DFT results

1. Ca-Ge codoped zincblende AlN with 4.17% and 4.17% of the cations replaced, respectively, stress-free, one quasi-random Al44Ca2Ge2N48 cell: r²SCAN+rVV10 (remark: not checked against measurements) relative energy with respect to the wurtzite phase 62.3 meV per formula unit
2. Mg-substituted ZnS in the zinc blende structure, with a Mg cation site fraction of 33.3%, stress-free, one quasi-random Zn32Mg16S48 cell: HSE06 on r²SCAN+rVV10 geometries (remark: not checked against measurements) relative energy with respect to the wurtzite phase 2.9 meV per formula unit
3. Sr-Sn codoped zincblende AlN with 8.33% and 8.33% of the cations replaced, respectively, stress-free, one quasi-random Al40Sr4Sn4N48 cell: r²SCAN+rVV10 (remark: not checked against measurements) relative energy with respect to the wurtzite phase 30.3 meV per formula unit
4. layered hexagonal AlN co-doped with 12.5 cat% Be and 12.5 cat% Ge, held flat, stress-free, one quasi-random Al36Be6Ge6N48 cell: PBEsol (remark: not checked against measurements) relative energy with respect to the wurtzite phase 257.7 meV per formula unit
5. layered hexagonal (held flat) ZnO with Zr on 4.17% of the cation sites and compensating vacancies on 4.17% of the cation sites, stress-free, one quasi-random Zn44Zr2O48 cell: PBEsol (remark: not checked against measurements) relative energy with respect to the wurtzite phase 85.2 meV per formula unit
6. vacancy-compensated Sc-doped zinc-blende Zn0.67Mg0.33O (Sc on 4.17% and vacancies on 2.08% of cation sites), stress-free, one quasi-random Zn29Mg16Sc2O48 cell: r²SCAN+rVV10 (remark: not checked against measurements) relative energy with respect to the wurtzite phase 44.2 meV per formula unit
7. layered hexagonal Al0.75Sc0.25N co-doped with 4.17 cat% Mg and 4.17 cat% Hf, held flat, stress-free, one quasi-random Al32Sc12Hf2Mg2N48 cell: r2SCAN (remark: not checked against measurements) relative energy with respect to the wurtzite phase 90.8 meV per formula unit
8. rock salt AlN with Mg on 25% of the cation sites and Zr on 25% of the cation sites, stress-free, one quasi-random Al24Mg12Zr12N48 cell: LDA (remark: the same calculation in r2SCAN+rVV10 missed its lab check) relative energy with respect to the wurtzite phase -98.7 meV per formula unit
9. rock salt GaN with Be on 16.7% of the cation sites and Si on 16.7% of the cation sites, stress-free, one quasi-random Ga32Be8Si8N48 cell: HSE06 on r²SCAN+rVV10 geometries (remark: the same calculation in r2SCAN+rVV10 missed its lab check) relative energy with respect to the wurtzite phase 905.5 meV per formula unit
10. Sr-Sn codoped zincblende GaN with 16.7% and 16.7% of the cations replaced, respectively, stress-free, one quasi-random Ga32Sr8Sn8N48 cell: HSE06 on r²SCAN+rVV10 geometries (remark: not checked against measurements) relative energy with respect to the wurtzite phase 35.0 meV per formula unit
11. rock salt AlN with Mg on 4.17% of the cation sites and Ge on 4.17% of the cation sites, stress-free, one quasi-random Al44Mg2Ge2N48 cell: r²SCAN+rVV10 (remark: this method missed its lab check) relative energy with respect to the wurtzite phase 322.1 meV per formula unit
12. ZnO in the NaCl (B1) structure containing 16.7% cobalt on the metal sites, stress-free, one quasi-random Zn40Co8O48 cell: HSE06 on r²SCAN+rVV10 geometries (remark: the same calculation in r2SCAN+rVV10 missed its lab check; a structure has almost no gap, so the k-mesh may be too coarse) relative energy with respect to the wurtzite phase 231.9 meV per formula unit
13. layered hexagonal Al0.75Sc0.25N co-doped with 4.17 cat% Zn and 4.17 cat% Zr, held flat, stress-free, one quasi-random Al32Sc12Zr2Zn2N48 cell: PBEsol (remark: not checked against measurements) relative energy with respect to the wurtzite phase 61.4 meV per formula unit
14. layered hexagonal GaN co-doped with 4.17 cat% Be and 4.17 cat% Zr, held flat, stress-free, one quasi-random Ga44Be2Zr2N48 cell: HSE06 on r²SCAN+rVV10 geometries (remark: not checked against measurements) relative energy with respect to the wurtzite phase 427.6 meV per formula unit
15. Be-Ge codoped zincblende GaN with 16.7% and 16.7% of the cations replaced, respectively, stress-free, one quasi-random Ga32Be8Ge8N48 cell: PBEsol (remark: not checked against measurements) relative energy with respect to the wurtzite phase -12.7 meV per formula unit
16. layered hexagonal GaN co-doped with 8.33 cat% Li and 8.33 cat% Ta, held flat, stress-free, one quasi-random Ga40Li4Ta4N48 cell: HSE06 on r²SCAN+rVV10 geometries (remark: not checked against measurements) relative energy with respect to the wurtzite phase 266.6 meV per formula unit
17. Li-Ti codoped zincblende GaN with 12.5% and 25% of the cations replaced, respectively, stress-free, one quasi-random Ga30Ti12Li6N48 cell: LDA (remark: not checked against measurements) relative energy with respect to the wurtzite phase 83.0 meV per formula unit
18. rocksalt (RS) ZnO supercell with 8.33 substitutional Na atoms per 100 cation sites and 4.17 compensating vacancies per 100 O sites, stress-free, one quasi-random Zn44Na4O46 cell: r²SCAN+rVV10 (remark: this method missed its lab check) relative energy with respect to the wurtzite phase 65.1 meV per formula unit
19. rock salt AlN with Be on 16.7% of the cation sites and Zr on 16.7% of the cation sites, stress-free, one quasi-random Al32Be8Zr8N48 cell: HSE06 on r²SCAN+rVV10 geometries (remark: the same calculation in r2SCAN+rVV10 missed its lab check) relative energy with respect to the wurtzite phase 233.2 meV per formula unit
20. zinc blende ZnO with Na on 16.7% of the cation sites and In on 16.7% of the cation sites, stress-free, one quasi-random Zn32Na8In8O48 cell: LDA (remark: not checked against measurements) relative energy with respect to the wurtzite phase 5.1 meV per formula unit
21. (Si, C)-codoped zb-AlN (Si on 8.33% of cation sites, C on 8.33% of anion sites), stress-free, one quasi-random Al44Si4C4N44 cell: PBEsol (remark: not checked against measurements) relative energy with respect to the wurtzite phase 32.1 meV per formula unit
22. layered hexagonal (held flat) AlN with Sr on 12.5% of the cation sites and Zr on 12.5% of the cation sites, stress-free, one quasi-random Al36Sr6Zr6N48 cell: HSE06 on r²SCAN+rVV10 geometries (remark: not checked against measurements) relative energy with respect to the wurtzite phase 200.4 meV per formula unit
23. layered hexagonal GaN co-doped with 12.5 cat% Li and 25 cat% Si, held flat, stress-free, one quasi-random Ga30Si12Li6N48 cell: LDA (remark: not checked against measurements) relative energy with respect to the wurtzite phase 390.0 meV per formula unit
24. Li-Ta codoped zincblende AlN with 8.33% and 8.33% of the cations replaced, respectively, stress-free, one quasi-random Al40Li4Ta4N48 cell: r²SCAN+rVV10 (remark: not checked against measurements) relative energy with respect to the wurtzite phase 12.7 meV per formula unit